Simulation summary

According to HSE, As on Se's site in free-standing monolayer 2H-WSe2 has a ground-state charge for electron chemical potential at midgap of -1 e, a highest stable charge state of 0.00 e and a lower end of the range of stable charges of -1 e. According to r²SCAN+rVV10, N on As's site in free-standing monolayer arsenene (buckled honeycomb) has a ground-state charge for electron chemical potential at midgap of 0.00 e. According to dielectric-dependent range-separated hybrid r²SCAN, C_S–V_S complex with both defects in the same S plane of free-standing monolayer 2H-MoS₂ (remark: a charge is only barely stable) has a ground-state charge for electron chemical potential at midgap of 0.00 e, a highest stable charge state of 1 e and a lower end of the range of stable charges of -2 e. At the dielectric-dependent range-separated hybrid r²SCAN level, palladium adatom on a free-standing trigonal-prismatic (2H) MoTe₂ monolayer shows a ground-state charge for electron chemical potential at midgap of 0.00 e and an only stable charge state q of 0.00 e. At the HSE level, Pb on Sn's site in free-standing monolayer 1T-SnS2 (remark: a charge is only barely stable) shows a ground-state charge for electron chemical potential at midgap of 0.00 e, a highest stable charge state of 2 e and a lower end of the range of stable charges of -1 e. According to rev-vdW-DF2, titanium atom replacing selenium in a free-standing 2H-MoSe₂ monolayer has a ground-state charge for electron chemical potential at midgap of 0.00 e. At the dielectric-dependent range-separated hybrid r²SCAN level, a single H adatom on a suspended Sb monolayer with the buckled hexagonal structure shows a ground-state charge for electron chemical potential at midgap of 0.00 e, a highest stable charge state of 1 e and a lower end of the range of stable charges of -1 e. At the dielectric-dependent range-separated hybrid r²SCAN level, Si substituting for Ga in free-standing monolayer GaSe shows a ground-state charge for electron chemical potential at midgap of 1 e, a highest stable charge state of 1 e and a lower end of the range of stable charges of -1 e. According to rev-vdW-DF2, Cl on S's site in free-standing monolayer GaS has a ground-state charge for electron chemical potential at midgap of 1 e. According to dielectric-dependent range-separated hybrid r²SCAN, a vacancy of Se in free-standing monolayer PdSe2 (pentagonal) (remark: a charge is only barely stable) has a ground-state charge for electron chemical potential at midgap of 0.00 e, a highest stable charge state of 1 e and a lower end of the range of stable charges of -2 e. At the dielectric-dependent range-separated hybrid r²SCAN level, interstitial C inside the layer in free-standing monolayer InSe shows a ground-state charge for electron chemical potential at midgap of 0.00 e, a highest stable charge state of 1 e and a lower end of the range of stable charges of -2 e. At the rev-vdW-DF2 level, a single S-for-W substitution in a freestanding 2H-WS₂ monolayer strained in plane to εxx = εyy = +2% shows a ground-state charge for electron chemical potential at midgap of 0.00 e.